Calculated properties

With PBEsol, we obtain for AlBN2 in R3m, #160 a volume per atom of 8.2 Å³/atom. With PET-OMAD-S (machine-learned potential), we obtain for the (11-20) surface plane of In2GaTe2Se in P3m1, #156 (film thickness 8.4 Å) a surface energy σ of 0.25 J/m².